Y₂Sc₂AlN₅ in R3m, rhombohedral was studied in PBEsol, where its a equals 3.231 Å, its c lattice constant equals 39.28 Å, its calculated density equals 5.115 g cm⁻³ and its average distance from each atom to its closest neighbor equals 2.260 Å.
Ga₃PAsSb in P3m1, trigonal was studied in PBEsol, where its a equals 4.058 Å, its c lattice constant equals 9.971 Å, its calculated density equals 5.102 g cm⁻³ and its average distance from each atom to its closest neighbor equals 2.439 Å.
Within PBE, Na4MgTe2Cl2 in I4/mmm is found to have an a of 5.890 Å, a c lattice constant of 13.70 Å, a calculated density of 3.091 g cm⁻³ and an average distance from each atom to its closest neighbor of 2.796 Å.
BiSb₃SeTe₅ in Cm, monoclinic was studied in r2SCAN+D3(BJ), where its a equals 7.386 Å, its unit-cell edge length b equals 4.265 Å, its c lattice constant equals 20.64 Å, its calculated density equals 6.643 g cm⁻³, its average distance from each atom to its closest neighbor equals 3.021 Å and its β (conventional cell) equals 96.86 degrees.
ZrTi₂ in P6/mmm, hexagonal was studied in PBEsol, where its a equals 4.654 Å, its c lattice constant equals 2.972 Å, its calculated density equals 5.569 g cm⁻³, its average distance from each atom to its closest neighbor equals 2.782 Å, its shortest bond length from Ti to its first coordination sphere equals 2.687 Å and its largest Ti–ligand distance in the first coordination shell equals 3.070 Å.
Ga3AlP4 in Pmm2 was studied in PBE, where its a equals 3.895 Å, its unit-cell edge length b equals 7.787 Å, its c lattice constant equals 5.501 Å, its calculated density equals 3.583 g cm⁻³, its average distance from each atom to its closest neighbor equals 2.381 Å and its shortest bond length from Al to its first coordination sphere equals 2.379 Å.
WTiSi₂ in P6̄m2, hexagonal was studied in PBE, where its a equals 2.965 Å, its c lattice constant equals 7.888 Å, its calculated density equals 7.958 g cm⁻³ and its average distance from each atom to its closest neighbor equals 2.595 Å.
Within r2SCAN, ordered Si₀.₅Sn₀.₅ in Cm, monoclinic (+1.5% biaxial strain in the (001) plane) is found to have an a of 14.25 Å, a unit-cell edge length b of 4.274 Å, a c lattice constant of 5.975 Å, a calculated density of 4.443 g cm⁻³, an average distance from each atom to its closest neighbor of 2.511 Å and a shortest bond length from Si to its first coordination sphere of 2.372 Å.
Within r2SCAN, Cd₃Se₂Te in P3m1, trigonal (+2% biaxial strain in the (0001) plane) is found to have an a of 4.526 Å, a c lattice constant of 10.69 Å, a calculated density of 5.455 g cm⁻³, an average distance from each atom to its closest neighbor of 2.695 Å, a shortest bond length from Cd to its first coordination sphere of 2.657 Å and a largest Cd–ligand distance in the first coordination shell of 2.840 Å.
Within PBE, Li₂SrTa₂S₇ in I4/mmm, tetragonal (at 2 GPa) is found to have an a of 4.867 Å, a c lattice constant of 20.04 Å, a calculated density of 4.813 g cm⁻³, an average distance from each atom to its closest neighbor of 2.476 Å, a shortest bond length from Sr to its first coordination sphere of 3.327 Å and a largest Sr–ligand distance in the first coordination shell of 3.441 Å.
Within PBEsol, ordered ZnS₀.₅Se₀.₅ in Cm, monoclinic is found to have an a of 6.732 Å, a unit-cell edge length b of 11.66 Å, a c lattice constant of 6.729 Å, a calculated density of 4.835 g cm⁻³, an average distance from each atom to its closest neighbor of 2.350 Å and a β (conventional cell) of 109.4 degrees.
graphite (carbon) in P6₃/mmc, hexagonal (-1.6% biaxial strain in the (0001) plane) was studied in rev-vdW-DF2, where its a equals 2.426 Å, its c lattice constant equals 6.617 Å, its calculated density equals 2.365 g cm⁻³, its average distance from each atom to its closest neighbor equals 1.401 Å, its shortest bond length from C to its first coordination sphere equals 1.401 Å and its largest C–ligand distance in the first coordination shell equals 1.401 Å. Experiment gives unstrained C (hexagonal, P63/mmc) a = 2.46, c = 6.71 Å and a density of 2.27 g/cm³ (293 K).
MnFeAs₂O₆ in Cm, monoclinic was studied in PBE, where its a equals 5.903 Å, its unit-cell edge length b equals 5.587 Å, its c lattice constant equals 8.138 Å, its calculated density equals 4.431 g cm⁻³, its average distance from each atom to its closest neighbor equals 1.872 Å and its β (conventional cell) equals 95.15 degrees.
Within r2SCAN, Sr₂Ca₂As₂O in Cmm2, orthorhombic is found to have an a of 6.638 Å, a unit-cell edge length b of 15.91 Å, a c lattice constant of 6.681 Å, a calculated density of 3.966 g cm⁻³, an average distance from each atom to its closest neighbor of 2.651 Å and a shortest bond length from Sr to its first coordination sphere of 2.421 Å.
Within PBE, CaCuOS in Pmmm, orthorhombic (at 4.5 GPa) is found to have an a of 3.559 Å, a unit-cell edge length b of 4.065 Å, a c lattice constant of 4.373 Å, a calculated density of 3.982 g cm⁻³, an average distance from each atom to its closest neighbor of 2.238 Å and a shortest bond length from Cu to its first coordination sphere of 2.032 Å.
V7Fe2Au2Ga in Pmmm was studied in PBE, where its a equals 4.771 Å, its unit-cell edge length b equals 4.847 Å and its c lattice constant equals 14.32 Å.
CrWN₂ in P6̄m2, hexagonal (-1% biaxial strain in the (0001) plane) was studied in PBEsol, where its a equals 2.764 Å, its c lattice constant equals 5.418 Å, its calculated density equals 12.22 g cm⁻³, its average distance from each atom to its closest neighbor equals 2.078 Å, its shortest bond length from Cr to its first coordination sphere equals 2.063 Å and its largest Cr–ligand distance in the first coordination shell equals 2.063 Å.
YTaO₄ (yttrium tantalate) in I4̄m2, tetragonal (+2.4% biaxial strain in the (001) plane) was studied in r2SCAN, where its a equals 4.090 Å, its c lattice constant equals 10.79 Å, its calculated density equals 6.141 g cm⁻³, its average distance from each atom to its closest neighbor equals 2.026 Å, its shortest bond length from Y to its first coordination sphere equals 2.176 Å and its largest Y–ligand distance in the first coordination shell equals 2.176 Å. Measurements on unstrained YTaO4 (phase not stated) find a density of 7.5 g/cm³ (Nb-activated phosphor).
Ca₃NiTiO₆ in R3̄c, rhombohedral was studied in PBE+U, where its a equals 9.340 Å and its c lattice constant equals 10.68 Å.
Within PBEsol, ordered TaAs₀.₅P₀.₅ in P6̄m2, hexagonal (+2% uniaxial strain along [11-20]) is found to have an a of 3.329 Å, a c lattice constant of 6.740 Å, a calculated density of 11.87 g cm⁻³, an average distance from each atom to its closest neighbor of 2.537 Å, a shortest bond length from As to its first coordination sphere of 2.604 Å and a largest As–ligand distance in the first coordination shell of 2.613 Å.
WMoS4 in P-6m2 (-1.5% biaxial strain in the (0001) plane) was studied in PBE+D3(BJ), where its a equals 3.104 Å, its c lattice constant equals 12.16 Å, its calculated density equals 6.678 g cm⁻³, its average distance from each atom to its closest neighbor equals 2.394 Å, its shortest bond length from W to its first coordination sphere equals 2.398 Å and its largest W–ligand distance in the first coordination shell equals 2.398 Å.
Ge3SiO8 in Cmmm (+1% biaxial strain in the (100) plane) was studied in PBE, where its a equals 6.217 Å, its unit-cell edge length b equals 6.325 Å, its c lattice constant equals 5.771 Å, its calculated density equals 5.473 g cm⁻³, its average distance from each atom to its closest neighbor equals 1.856 Å and its shortest bond length from O to its first coordination sphere equals 1.815 Å.
Within PBEsol, AlBNAs in R3m, rhombohedral (-1.5% biaxial strain in the (10-10) plane) is found to have an a of 3.252 Å, a c lattice constant of 16.01 Å, a calculated density of 4.351 g cm⁻³, an average distance from each atom to its closest neighbor of 1.778 Å, a shortest bond length from B to its first coordination sphere of 1.572 Å and a largest B–ligand distance in the first coordination shell of 1.572 Å.
Within PBE+U, NaSnVO₄ in Pmc2₁, orthorhombic is found to have an a of 3.170 Å, a unit-cell edge length b of 5.507 Å and a c lattice constant of 9.764 Å.
Within PBEsol, ZrMnSi in Pnma, orthorhombic (no spin) is found to have an a of 6.409 Å, a unit-cell edge length b of 4.028 Å, a c lattice constant of 6.859 Å, a calculated density of 6.536 g cm⁻³ and an average distance from each atom to its closest neighbor of 2.467 Å.
Within PBE, cubic HfO2 in Fm-3m (at 6 GPa) is found to have an a of 5.058 Å, a calculated density of 10.80 g cm⁻³, an average distance from each atom to its closest neighbor of 2.190 Å and an average nearest-neighbor distance at the 8-coordinate Hf site of 2.190 Å. In experiments on HfO2 (CaF2 type (C1), Fm-3m) at ambient pressure, a = 5.1 Å. In experiments on HfO2 (cubic, Fm-3m) at ambient pressure, the density is 10.43 g/cm³.
Within PBEsol, TiVSi₄ in Amm2, orthorhombic (+1.2% biaxial strain in the (010) plane) is found to have an a of 3.595 Å, a unit-cell edge length b of 3.423 Å, a c lattice constant of 13.17 Å, a calculated density of 4.327 g cm⁻³, an average distance from each atom to its closest neighbor of 2.476 Å and a shortest bond length from Si to its first coordination sphere of 2.398 Å.
Within r2SCAN, TaCrAlC in P3̄m1, trigonal (at 5 GPa) is found to have an a of 2.956 Å, a c lattice constant of 13.09 Å, a calculated density of 9.113 g cm⁻³, an average distance from each atom to its closest neighbor of 2.201 Å, a shortest bond length from Ta to its first coordination sphere of 2.146 Å and a largest Ta–ligand distance in the first coordination shell of 2.146 Å.
ordered TiTa₀.₅Nb₀.₅Al₆ in Pmmm, orthorhombic (+2% uniaxial strain along [100]) was studied in r2SCAN, where its a equals 3.900 Å, its unit-cell edge length b equals 7.590 Å, its c lattice constant equals 8.548 Å, its calculated density equals 4.551 g cm⁻³, its average distance from each atom to its closest neighbor equals 2.720 Å and its shortest bond length from Al to its first coordination sphere equals 2.718 Å.
Within PBE, Ga₅AlSb₆ in C222, orthorhombic (-4.5% biaxial strain in the (001) plane) is found to have an a of 5.940 Å, a unit-cell edge length b of 17.81 Å, a c lattice constant of 6.455 Å, a calculated density of 5.378 g cm⁻³, an average distance from each atom to its closest neighbor of 2.647 Å and a shortest bond length from Al to its first coordination sphere of 2.653 Å.
Hf3Nb2C5 in R-3m (at 10 GPa) was studied in r2SCAN, where its a equals 3.194 Å, its c lattice constant equals 39.19 Å, its calculated density equals 11.24 g cm⁻³, its average distance from each atom to its closest neighbor equals 2.251 Å, its shortest bond length from C to its first coordination sphere equals 2.236 Å and its largest C–ligand distance in the first coordination shell equals 2.281 Å.
CoAu3Cu2Sn6 in P-3m1 was studied in PBEsol, where its a equals 4.166 Å, its c lattice constant equals 15.93 Å, its calculated density equals 10.33 g cm⁻³ and its average distance from each atom to its closest neighbor equals 2.633 Å.